Computed values

MoMn3C (space group P4/mmm, No. 123)
functional: DFT (r2SCAN)
magnetization M: 0.61 μB/atom

SrMo2O6 (space group Fm-3m, No. 225)
functional: DFT (r2SCAN)
magnetization M: 0.00 μB/atom

Zr2CI2 (space group R-3m, No. 166)
functional: rev-vdW-DF2
magnetization M: 0.00 μB/atom

V2O5 (vanadium(V) oxide) (space group Cmm2, No. 35)
functional: DFT (r2SCAN)
magnetization M: 0.00 μB/atom

GeV2O7 (space group Cmmm, No. 65)
functional: r²SCAN+rVV10
magnetization M: 0.00 μB/atom

CuNi4Se5 (space group R3m, No. 160)
functional: r²SCAN+rVV10
magnetization M: 0.02 μB/atom

BeHf2O4 (space group I4/mmm, No. 139)
functional: DFT (PBEsol)
magnetization M: 0.00 μB/atom

TiMoC2 (space group R-3m)
functional: DFT (r2SCAN)
magnetization M: 0.00 μB/atom

Ba3La2Sb4 (space group Pnma, No. 62)
functional: DFT (r2SCAN)
magnetization M: 0.00 μB/atom

La2Mg2Te5 (space group Pnma, No. 62)
functional: r²SCAN+rVV10
magnetization M: 0.00 μB/atom

YCo2Cu (space group R-3m, No. 166)
functional: DFT (r2SCAN)
magnetization M: 0.58 μB/atom

Ag2Ta2Se5 (space group P-1, No. 2)
functional: r²SCAN+rVV10
magnetization M: 0.00 μB/atom

CaNi3Se4 (space group P-6m2)
functional: DFT (r2SCAN)
magnetization M: 0.00 μB/atom

As2Se3 (space group R-3m)
functional: r²SCAN+D4
magnetization M: 0.00 μB/atom

Mo3Fe2SiC (space group Fd-3m, No. 227)
functional: DFT (r2SCAN)
magnetization M: 0.00 μB/atom

ordered TiGe0.25Si1.75 (space group P-1, No. 2)
functional: DFT (r2SCAN)
magnetization M: 0.00 μB/atom

Gd4NiCr2TiO12 (space group P-1, No. 2)
functional: DFT (PBEsol)
magnetization M: 1.20 μB/atom

V2FeIr (space group P-4m2, No. 115)
functional: DFT (r2SCAN)
magnetization M: 0.00 μB/atom

Ba2CrOsO6 (space group P63mc)
functional: DFT (r2SCAN)
magnetization M: 0.00 μB/atom

La2Th3 (space group R-3m, No. 166)
functional: r²SCAN+rVV10
magnetization M: 0.00 μB/atom

V3PdSb3 (space group P-1, No. 2)
functional: r²SCAN+rVV10
magnetization M: 0.00 μB/atom

BaMgZnP2 (space group Pnma, No. 62)
functional: DFT (r2SCAN)
magnetization M: 0.00 μB/atom

BaCr2SnS5 (space group C2/m, No. 12)
functional: DFT (r2SCAN)
magnetization M: 0.00 μB/atom

K2Ba2GaGe2 (space group P-3m1, No. 164)
functional: DFT (r2SCAN)
magnetization M: 0.00 μB/atom